DFT results

Q: What does GGA-PBEsol give for BeCd2ZnTe4 (R3m, no. 160)?
A: The bulk elastic modulus is 46 GPa.

Task: estimate the PET-MAD-S 1.6 (machine-learned potential) result for LiThNS (R-3m, no. 166).
Answer: bulk elastic modulus 85 GPa

Task: estimate the MACE-MPA-0 (machine-learned potential) result for Mg2Y3In (P-3m1, no. 164).
Answer: bulk elastic modulus 50 GPa

Q: What does GGA-PBEsol give for Li2Ag2TiS4 (I-42m)?
A: The bulk elastic modulus is 34 GPa.